Relaxed structures from a DFT study of the etch step (*Si)2(*SiH)Si• + CHF3(g) → (*Si)2(*SiH)SiF + CHF2(g) (the dangling bond taking F from CHF3) on Si(100)-(2×1), with one H on each dimer atom

They can include metastable forms, forms that only their symmetry keeps from distorting, and reference structures, such as a clean host or a free molecule. Many lattices were held, and may come from another functional. Learned potentials proposed many of the starting structures, and made any amorphous part.

A slab (1 C, 3 F, 24 H and 56 Si atoms, net moment 1 μB), relaxed in r2SCAN+rVV10 with the first 32 atoms held:
84
Lattice="10.8715 0 0 0 10.8715 0 0 0 27.5" pbc="T T F"
H 0.806 0.806 6.005
H 6.239 0.804 6
H 1.912 1.912 6.005
H 7.35 1.914 6
H 3.524 3.524 6.005
H 8.957 3.522 6
H 4.63 4.63 6.005
H 10.068 4.632 6
H 0.804 6.239 6
H 6.242 6.242 6.005
H 7.348 7.348 6.005
H 1.914 7.35 6
H 3.522 8.957 6
H 8.959 8.959 6.005
H 4.632 10.068 6
H 10.066 10.066 6.005
Si 0 0 6.928
Si 5.436 0 6.928
Si 2.718 2.718 6.928
Si 8.154 2.718 6.928
Si 0 5.436 6.928
Si 5.436 5.436 6.928
Si 2.718 8.154 6.928
Si 8.154 8.154 6.928
Si 4.077 1.359 8.287
Si 9.513 1.359 8.287
Si 1.359 4.077 8.287
Si 6.795 4.077 8.287
Si 4.077 6.795 8.287
Si 9.513 6.795 8.287
Si 1.359 9.513 8.287
Si 6.795 9.513 8.287
Si 8.13 0.024 9.642
Si 5.455 2.698 9.644
Si 10.851 2.738 9.64
Si 8.178 5.412 9.639
Si 2.694 5.46 9.642
Si 0.024 8.13 9.641
Si 5.415 8.173 9.641
Si 2.743 10.844 9.639
Si 1.362 1.354 10.911
Si 4.073 4.081 10.919
Si 6.795 6.79 10.914
Si 9.512 9.511 10.913
Si 6.793 1.36 11.08
Si 9.515 4.076 11.075
Si 1.359 6.797 11.083
Si 4.077 9.507 11.078
Si 2.715 2.72 12.226
Si 5.432 5.436 12.236
Si 8.151 8.154 12.223
Si 0.003 10.867 12.225
Si 8.156 2.722 12.475
Si 10.867 5.439 12.478
Si 2.716 8.157 12.485
Si 5.433 10.867 12.475
Si 9.589 1.281 13.707
Si 4 1.434 13.707
Si 1.425 4.004 13.715
Si 6.724 4.154 13.717
Si 4.15 6.727 13.73
Si 9.432 6.874 13.718
Si 6.868 9.433 13.715
Si 1.286 9.596 13.728
Si 2.21 0.524 14.935
Si 0.498 2.213 14.928
Si 4.939 3.212 14.925
Si 3.243 4.904 14.885
Si 7.644 5.946 14.938
Si 5.943 7.651 14.946
Si 10.36 8.667 14.932
Si 8.657 10.368 14.926
H 2.593 0.184 16.332
H 0.113 2.582 16.322
H 5.32 2.824 16.313
H 8.028 5.569 16.33
H 5.571 8.035 16.339
H 10.721 8.292 16.332
H 8.282 10.747 16.32
F 2.298 6.846 17.68
F 2.515 9 17.845
C 2.085 7.901 18.48
H 1.024 7.99 18.726
F 2.817 7.743 19.59

A slab (1 C, 3 F, 24 H and 56 Si atoms, net moment 1 μB), relaxed in r2SCAN+rVV10 with the first 32 atoms held:
84
Lattice="10.8715 0 0 0 10.8715 0 0 0 27.5" pbc="T T F"
H 0.806 0.806 6.005
H 6.239 0.804 6
H 1.912 1.912 6.005
H 7.35 1.914 6
H 3.524 3.524 6.005
H 8.957 3.522 6
H 4.63 4.63 6.005
H 10.068 4.632 6
H 0.804 6.239 6
H 6.242 6.242 6.005
H 7.348 7.348 6.005
H 1.914 7.35 6
H 3.522 8.957 6
H 8.959 8.959 6.005
H 4.632 10.068 6
H 10.066 10.066 6.005
Si 0 0 6.928
Si 5.436 0 6.928
Si 2.718 2.718 6.928
Si 8.154 2.718 6.928
Si 0 5.436 6.928
Si 5.436 5.436 6.928
Si 2.718 8.154 6.928
Si 8.154 8.154 6.928
Si 4.077 1.359 8.287
Si 9.513 1.359 8.287
Si 1.359 4.077 8.287
Si 6.795 4.077 8.287
Si 4.077 6.795 8.287
Si 9.513 6.795 8.287
Si 1.359 9.513 8.287
Si 6.795 9.513 8.287
Si 8.131 0.023 9.641
Si 5.46 2.693 9.641
Si 10.849 2.742 9.641
Si 8.174 5.413 9.642
Si 2.695 5.46 9.642
Si 0.025 8.13 9.641
Si 5.411 8.176 9.642
Si 2.741 10.849 9.642
Si 1.36 1.361 10.915
Si 4.078 4.077 10.912
Si 6.79 6.793 10.917
Si 9.513 9.512 10.912
Si 6.795 1.356 11.081
Si 9.512 4.077 11.077
Si 1.363 6.798 11.082
Si 4.075 9.511 11.081
Si 2.724 2.718 12.228
Si 5.432 5.431 12.235
Si 8.155 8.152 12.225
Si 0.002 10.869 12.227
Si 8.158 2.715 12.477
Si -0.001 5.439 12.474
Si 2.72 8.156 12.489
Si 5.437 10.864 12.48
Si 9.591 1.28 13.715
Si 4.005 1.429 13.717
Si 1.429 4.002 13.713
Si 6.726 4.147 13.717
Si 4.156 6.724 13.733
Si 9.438 6.871 13.716
Si 6.873 9.43 13.719
Si 1.281 9.591 13.725
Si 2.207 0.515 14.933
Si 0.504 2.213 14.933
Si 4.945 3.209 14.932
Si 3.236 4.909 14.919
Si 7.656 5.935 14.934
Si 5.958 7.638 14.945
Si 10.361 8.662 14.938
Si 8.66 10.364 14.933
H 2.579 0.162 16.335
H 0.127 2.591 16.326
H 5.302 2.847 16.336
H 8.038 5.556 16.326
H 5.604 8.014 16.343
H 10.726 8.284 16.335
H 8.284 10.742 16.327
F 2.824 5.271 16.439
F 2.776 8.198 16.397
C 2.525 8.189 17.71
H 2.204 9.156 18.1
F 3.527 7.635 18.378

A slab (1 C, 3 F, 24 H and 56 Si atoms, net moment 1 μB), relaxed in r2SCAN+rVV10 with the first 32 atoms held:
84
Lattice="10.8715 0 0 0 10.8715 0 0 0 27.5" pbc="T T F"
H 0.806 0.806 6.005
H 6.239 0.804 6
H 1.912 1.912 6.005
H 7.35 1.914 6
H 3.524 3.524 6.005
H 8.957 3.522 6
H 4.63 4.63 6.005
H 10.068 4.632 6
H 0.804 6.239 6
H 6.242 6.242 6.005
H 7.348 7.348 6.005
H 1.914 7.35 6
H 3.522 8.957 6
H 8.959 8.959 6.005
H 4.632 10.068 6
H 10.066 10.066 6.005
Si 0 0 6.928
Si 5.436 0 6.928
Si 2.718 2.718 6.928
Si 8.154 2.718 6.928
Si 0 5.436 6.928
Si 5.436 5.436 6.928
Si 2.718 8.154 6.928
Si 8.154 8.154 6.928
Si 4.077 1.359 8.287
Si 9.513 1.359 8.287
Si 1.359 4.077 8.287
Si 6.795 4.077 8.287
Si 4.077 6.795 8.287
Si 9.513 6.795 8.287
Si 1.359 9.513 8.287
Si 6.795 9.513 8.287
Si 8.13 0.024 9.641
Si 5.457 2.696 9.643
Si 10.85 2.742 9.642
Si 8.177 5.413 9.641
Si 2.694 5.459 9.642
Si 0.023 8.129 9.641
Si 5.413 8.175 9.642
Si 2.743 10.848 9.64
Si 1.36 1.358 10.912
Si 4.075 4.078 10.917
Si 6.797 6.796 10.915
Si 9.511 9.511 10.911
Si 6.795 1.36 11.081
Si 9.514 4.078 11.08
Si 1.357 6.793 11.081
Si 4.077 9.511 11.079
Si 2.721 2.717 12.232
Si 5.437 5.432 12.231
Si 8.156 8.153 12.23
Si 0 10.869 12.22
Si 8.157 2.721 12.478
Si 10.865 5.441 12.486
Si 2.711 8.156 12.478
Si 5.437 10.868 12.478
Si 9.589 1.279 13.709
Si 4.003 1.427 13.718
Si 1.423 3.999 13.72
Si 6.727 4.156 13.72
Si 4.153 6.733 13.716
Si 9.432 6.876 13.731
Si 6.873 9.437 13.719
Si 1.275 9.589 13.717
Si 2.212 0.499 14.933
Si 0.507 2.196 14.93
Si 4.942 3.213 14.93
Si 3.25 4.907 14.87
Si 7.643 5.946 14.946
Si 5.944 7.651 14.939
Si 10.359 8.671 14.944
Si 8.658 10.373 14.936
H 2.583 0.121 16.329
H 0.124 2.551 16.329
H 5.31 2.845 16.328
H 8.003 5.567 16.342
H 5.559 8.03 16.33
H 10.738 8.316 16.34
H 8.285 10.766 16.327
F 0.028 5.475 16.461
H 1.44 4.488 17.489
C 0.579 5.142 17.644
F 0.944 6.27 18.264
F 10.513 4.536 18.381

A slab (1 C, 3 F, 24 H and 56 Si atoms, net moment 1 μB), relaxed in r2SCAN+rVV10 with the first 32 atoms held:
84
Lattice="10.8715 0 0 0 10.8715 0 0 0 27.5" pbc="T T F"
H 0.806 0.806 6.005
H 6.239 0.804 6
H 1.912 1.912 6.005
H 7.35 1.914 6
H 3.524 3.524 6.005
H 8.957 3.522 6
H 4.63 4.63 6.005
H 10.068 4.632 6
H 0.804 6.239 6
H 6.242 6.242 6.005
H 7.348 7.348 6.005
H 1.914 7.35 6
H 3.522 8.957 6
H 8.959 8.959 6.005
H 4.632 10.068 6
H 10.066 10.066 6.005
Si 0 0 6.928
Si 5.436 0 6.928
Si 2.718 2.718 6.928
Si 8.154 2.718 6.928
Si 0 5.436 6.928
Si 5.436 5.436 6.928
Si 2.718 8.154 6.928
Si 8.154 8.154 6.928
Si 4.077 1.359 8.287
Si 9.513 1.359 8.287
Si 1.359 4.077 8.287
Si 6.795 4.077 8.287
Si 4.077 6.795 8.287
Si 9.513 6.795 8.287
Si 1.359 9.513 8.287
Si 6.795 9.513 8.287
Si 8.129 0.024 9.641
Si 5.457 2.696 9.643
Si 10.85 2.741 9.642
Si 8.178 5.411 9.64
Si 2.695 5.458 9.642
Si 0.023 8.13 9.641
Si 5.413 8.176 9.641
Si 2.742 10.849 9.64
Si 1.359 1.357 10.914
Si 4.075 4.078 10.918
Si 6.798 6.795 10.911
Si 9.512 9.513 10.911
Si 6.794 1.36 11.082
Si 9.512 4.074 11.079
Si 1.358 6.795 11.08
Si 4.078 9.514 11.078
Si 2.721 2.715 12.234
Si 5.44 5.433 12.228
Si 8.154 8.154 12.226
Si 10.87 10.87 12.225
Si 8.156 2.717 12.482
Si 10.866 5.439 12.478
Si 2.713 8.161 12.475
Si 5.436 10.869 12.482
Si 9.591 1.278 13.718
Si 3.998 1.427 13.726
Si 1.418 3.996 13.718
Si 6.724 4.154 13.72
Si 4.158 6.738 13.708
Si 9.434 6.874 13.72
Si 6.875 9.436 13.72
Si 1.279 9.593 13.718
Si 2.208 0.501 14.947
Si 0.504 2.202 14.945
Si 4.937 3.218 14.934
Si 3.247 4.916 14.853
Si 7.647 5.944 14.94
Si 5.947 7.649 14.94
Si 10.366 8.661 14.939
Si 8.663 10.364 14.94
H 2.584 0.109 16.335
H 0.113 2.584 16.332
H 5.299 2.866 16.337
H 8.024 5.567 16.334
H 5.562 8.022 16.332
H 10.746 8.279 16.33
H 8.284 10.743 16.333
H 2.757 4.485 17.651
F 2.762 2.487 17.825
C 2.576 3.695 18.387
F 1.32 3.752 18.845
F 3.413 3.807 19.424

A slab (1 C, 3 F, 24 H and 56 Si atoms, net moment 1 μB), relaxed in r2SCAN+rVV10 with the first 32 atoms held:
84
Lattice="10.8715 0 0 0 10.8715 0 0 0 27.5" pbc="T T F"
H 0.806 0.806 6.005
H 6.239 0.804 6
H 1.912 1.912 6.005
H 7.35 1.914 6
H 3.524 3.524 6.005
H 8.957 3.522 6
H 4.63 4.63 6.005
H 10.068 4.632 6
H 0.804 6.239 6
H 6.242 6.242 6.005
H 7.348 7.348 6.005
H 1.914 7.35 6
H 3.522 8.957 6
H 8.959 8.959 6.005
H 4.632 10.068 6
H 10.066 10.066 6.005
Si 0 0 6.928
Si 5.436 0 6.928
Si 2.718 2.718 6.928
Si 8.154 2.718 6.928
Si 0 5.436 6.928
Si 5.436 5.436 6.928
Si 2.718 8.154 6.928
Si 8.154 8.154 6.928
Si 4.077 1.359 8.287
Si 9.513 1.359 8.287
Si 1.359 4.077 8.287
Si 6.795 4.077 8.287
Si 4.077 6.795 8.287
Si 9.513 6.795 8.287
Si 1.359 9.513 8.287
Si 6.795 9.513 8.287
Si 8.13 0.024 9.642
Si 5.457 2.696 9.643
Si 10.85 2.74 9.642
Si 8.178 5.411 9.64
Si 2.695 5.46 9.642
Si 0.024 8.13 9.641
Si 5.413 8.176 9.642
Si 2.743 10.847 9.641
Si 1.36 1.356 10.914
Si 4.075 4.079 10.916
Si 6.796 6.794 10.912
Si 9.514 9.512 10.911
Si 6.793 1.359 11.081
Si 9.513 4.076 11.078
Si 1.36 6.797 11.082
Si 4.076 9.51 11.08
Si 2.72 2.717 12.23
Si 5.435 5.435 12.231
Si 8.155 8.154 12.222
Si 0.002 10.868 12.227
Si 8.155 2.717 12.477
Si 10.869 5.44 12.477
Si 2.715 8.157 12.486
Si 5.433 10.868 12.478
Si 9.588 1.28 13.712
Si 3.999 1.428 13.719
Si 1.423 4.002 13.715
Si 6.723 4.152 13.716
Si 4.154 6.727 13.724
Si 9.434 6.872 13.718
Si 6.87 9.433 13.712
Si 1.28 9.592 13.727
Si 2.206 0.512 14.941
Si 0.5 2.209 14.932
Si 4.937 3.215 14.931
Si 3.243 4.906 14.877
Si 7.647 5.942 14.934
Si 5.951 7.647 14.939
Si 10.354 8.667 14.934
Si 8.653 10.368 14.929
H 2.579 0.15 16.34
H 0.12 2.587 16.325
H 5.309 2.842 16.327
H 8.024 5.565 16.328
H 5.595 8.028 16.335
H 10.709 8.295 16.336
H 8.274 10.748 16.322
F 2.696 8.074 16.564
C 2.819 7.928 17.894
F 3.44 6.765 18.131
H 1.836 7.947 18.37
F 3.59 8.919 18.355

A slab (1 C, 3 F, 24 H and 56 Si atoms, net moment 1 μB), relaxed in r2SCAN+rVV10 with the first 32 atoms held:
84
Lattice="10.8715 0 0 0 10.8715 0 0 0 27.5" pbc="T T F"
H 0.806 0.806 6.005
H 6.239 0.804 6
H 1.912 1.912 6.005
H 7.35 1.914 6
H 3.524 3.524 6.005
H 8.957 3.522 6
H 4.63 4.63 6.005
H 10.068 4.632 6
H 0.804 6.239 6
H 6.242 6.242 6.005
H 7.348 7.348 6.005
H 1.914 7.35 6
H 3.522 8.957 6
H 8.959 8.959 6.005
H 4.632 10.068 6
H 10.066 10.066 6.005
Si 0 0 6.928
Si 5.436 0 6.928
Si 2.718 2.718 6.928
Si 8.154 2.718 6.928
Si 0 5.436 6.928
Si 5.436 5.436 6.928
Si 2.718 8.154 6.928
Si 8.154 8.154 6.928
Si 4.077 1.359 8.287
Si 9.513 1.359 8.287
Si 1.359 4.077 8.287
Si 6.795 4.077 8.287
Si 4.077 6.795 8.287
Si 9.513 6.795 8.287
Si 1.359 9.513 8.287
Si 6.795 9.513 8.287
Si 8.13 0.024 9.641
Si 5.457 2.697 9.644
Si 10.85 2.742 9.641
Si 8.178 5.413 9.641
Si 2.693 5.459 9.642
Si 0.023 8.13 9.641
Si 5.414 8.175 9.641
Si 2.742 10.847 9.639
Si 1.361 1.358 10.911
Si 4.074 4.079 10.918
Si 6.797 6.795 10.915
Si 9.511 9.511 10.912
Si 6.795 1.361 11.081
Si 9.514 4.079 11.079
Si 1.356 6.793 11.081
Si 4.077 9.511 11.078
Si 2.72 2.716 12.232
Si 5.436 5.434 12.231
Si 8.156 8.153 12.23
Si 0 10.87 12.22
Si 8.157 2.722 12.478
Si 10.865 5.441 12.486
Si 2.711 8.157 12.478
Si 5.436 10.868 12.478
Si 9.589 1.28 13.709
Si 4.002 1.427 13.718
Si 1.423 3.999 13.719
Si 6.726 4.157 13.72
Si 4.152 6.734 13.716
Si 9.432 6.877 13.731
Si 6.872 9.437 13.718
Si 1.275 9.59 13.716
Si 2.212 0.5 14.934
Si 0.508 2.197 14.93
Si 4.941 3.215 14.929
Si 3.249 4.908 14.867
Si 7.642 5.947 14.946
Si 5.943 7.652 14.94
Si 10.359 8.672 14.943
Si 8.659 10.372 14.934
H 2.582 0.122 16.33
H 0.126 2.553 16.329
H 5.308 2.847 16.327
H 8.003 5.568 16.342
H 5.557 8.03 16.331
H 10.737 8.319 16.34
H 8.285 10.764 16.326
F 0.022 5.494 16.439
H 1.409 4.548 17.539
C 0.525 5.182 17.649
F 10.44 4.558 18.346
F 0.832 6.323 18.277
